Crystal & Space group & Case & Theory & Remark & Result \\
\hline
Zr$_2$FeSi$_2$ & P4/mbm, tetragonal & (100) face, 6.1 Å thick film & DFT-r2SCAN & - & density of states within about 0.2 eV of the Fermi level 0.764 states/eV per atom \\
V8Ru & I4/mmm & (110) surface, 6.3 Å film & DFT-PBEsol & doubtful & density of states within about 0.2 eV of the Fermi level 1.389 states/eV per atom \\
ordered Ba$_{0.75}$Ca$_{0.25}$ & P$\bar{6}$m2, hexagonal & (11$\bar{2}$0) face, 6.3 Å thick film & WC & doubtful: a label or description may not fit the structure that was computed & density of states within about 0.2 eV of the Fermi level 1.789 states/eV per atom \\
NbAu$_2$ & I4/mmm, tetragonal & (001) face, 6.0 Å thick film & rVV10+SOC & doubtful & density of states within about 0.2 eV of the Fermi level 1.176 states/eV per atom \\
BaNiRuGe$_2$ & I$\bar{4}$m2, tetragonal & - & DFT-HSE06 & - & density of states within about 0.2 eV of the Fermi level 0.236 states/eV per atom \\
MnFe4 & Fmmm & (010) surface, 7.8 Å film & rMS-RPBEl & doubtful & density of states within about 0.2 eV of the Fermi level 0.962 states/eV per atom; spin polarisation near the Fermi level -13.89 %; largest spin moment on one atom 2.655 μB \\
NbPd & P4/mmm, tetragonal & (110) face, 7.9 Å thick film & DFT-r2SCAN & - & density of states within about 0.2 eV of the Fermi level 1.047 states/eV per atom \\
TaWS$_3$Se & Cm, monoclinic & 2D sheet, layer count 3 & HSE06+D3(BJ) & - & density of states within about 0.2 eV of the Fermi level 0.317 states/eV per atom \\
NbPtSi & Pnma, orthorhombic & (010) face, 7.6 Å thick film & BEEF-vdW & - & density of states within about 0.2 eV of the Fermi level 0.862 states/eV per atom \\
Sr2LaAg6 & P6/mmm & (10-10) surface, 7.1 Å film & DFT-HSE06 & doubtful & density of states within about 0.2 eV of the Fermi level 0.476 states/eV per atom \\
Sc$_4$IrCu$_2$In & R$\bar{3}$m, rhombohedral & (11$\bar{2}$0) face, 9.3 Å thick film & DFT-r2SCAN & - & density of states within about 0.2 eV of the Fermi level 0.750 states/eV per atom \\
Ta8Ag & I4/mmm & (110) surface, 13.6 Å film & DFT-HSE06 & - & density of states within about 0.2 eV of the Fermi level 0.831 states/eV per atom \\
fluorite-type AuGa$_2$ & - & (111) face, 10.5 Å thick film & DFT-r2SCAN & - & density of states within about 0.2 eV of the Fermi level 0.426 states/eV per atom \\
Fe2Co3Ga & P-3m1 & (10-10) surface, 10.3 Å film & DFT-r2SCAN & - & density of states within about 0.2 eV of the Fermi level 0.355 states/eV per atom; spin polarisation near the Fermi level 4.03 %; largest spin moment on one atom 3.196 μB \\
IrZnGa & P$\bar{6}$2m, hexagonal & (10$\bar{1}$0) face, 8.2 Å thick film & DFT-r2SCAN & - & density of states within about 0.2 eV of the Fermi level 0.354 states/eV per atom \\
NbNi & P4/mmm & - & r2SCAN+rVV10 & - & density of states within about 0.2 eV of the Fermi level 0.884 states/eV per atom; mean Fermi velocity 4.561 10⁵ m/s \\